Calculations on CdMgC2N4 (space group #166) with mBEEF yield a conduction-band effective mass of 0.87 m₀. With DFT (PBEsol), we obtain for high-temperature trivanadium pentoxide (space group #15) (7.5 GPa) a calculated bandgap energy of 0.00 eV. When V3O5 (semiconducting low-temperature phase, P2/c) at ambient pressure is measured, the optical gap is 0.62 eV (single crystal, 296 K, direct-transition plot, approximate, reflectance).